Task: estimate the GGA-PBEsol result for Ag1 Au1 Cu4 (space group C2/m) (uniaxially strained by -1.5% along [010]).
Answer: computed band gap 0.00 eV

Task: estimate the vdW-DF-C09 result for In3N2Sb (space group P31m) (-1% uniaxial strain along [0001]).
Answer: density of states within about 0.4 eV of the Fermi level 0.213 states/eV per atom

Q: What does HSE give for La4CoBi2 (space group I4/mmm)?
A: The computed band gap is 0.00 eV.

Q: What does GGA-PBEsol give for La2 Li1 Mg1 Ru2 Si4 (space group C222) ((001)-plane biaxial strain: -1.5%)?
A: The volume is 17.6 Å³/atom.

Task: estimate the GFN1-xTB (tight binding) result for B7 N5 P2 (space group R3m) ((11-20)-plane biaxial strain: -1.5%).
Answer: computed band gap 1.06 eV

Task: estimate the WC result for Mo1 O8 V2 (space group Cmm2).
Answer: hole mass (harmonic mean over directions) 1.973 m_e

Q: What does GGA-PBEsol give for Ge1 Ni4 Zn2 Zr1 (space group P4/mmm)?
A: The lowest optical phonon at the zone centre (negative if imaginary) is 63.56 cm⁻¹.

Q: What does r²SCAN+D3(BJ) give for I3 Lu1 (space group P63/m) ([0001]–[11-20] shear strain: +1.8%)?
A: The hole mass (harmonic mean over directions) is 0.479 m_e, the energy relative to the unstrained cell is 0.382 meV/atom and the shear stress is 0.153 GPa.

Q: What does GGA-PBEsol give for Bi2 Ni1 Ru1 Ti2 (space group I-42d)?
A: The elastic constant C13 is 94.21 GPa, the elastic constant C33 is 207.8 GPa, the elastic constant C44 is 46.00 GPa, the Poisson's ratio (Hill average) is 0.332, the longitudinal speed of sound in a polycrystal is 4.500 km/s and the transverse speed of sound in a polycrystal is 2.255 km/s.

Task: estimate the PET-OMat-S (machine-learned potential) result for Al1 C2 Hf3 Ta2 (space group P3m1) (remark: doubtful: the cell is unstable against strain in DFT).
Answer: elastic constant C44 51.21 GPa, Poisson's ratio (Hill average) 0.302, longitudinal speed of sound in a polycrystal 4.426 km/s, transverse speed of sound in a polycrystal 2.357 km/s and elastic Debye temperature 309.2 K

Task: estimate the r²SCAN result for Ba4 Bi1 O8 Y1 (space group Cmmm).
Answer: formation energy -2.76 eV/atom

Task: estimate the TPSSh result for Ge4 S1 Te3 (space group R3m) ((0001)-plane biaxial strain: -0.5%).
Answer: computed smallest direct gap 0.682 eV